First-principles data

hcp ruthenium was studied in PBEsol, where its density of states within about 0.2 eV of the Fermi level equals 0.789 states/eV per atom, its shear modulus (Hill average) equals 216.0 GPa, its Young's modulus (Hill average) equals 537.5 GPa, its energy relative to the fcc structure equals -114.8 meV/atom, its Poisson's ratio (Hill average) equals 0.244 and its longitudinal speed of sound in a polycrystal equals 7.117 km/s. As measured, it has a shear modulus of 172.7 GPa, a Young's modulus of 414 GPa (annealed), a Poisson's ratio of 0.25 (hcp) and a longitudinal speed of sound of 6534 m/s (hcp).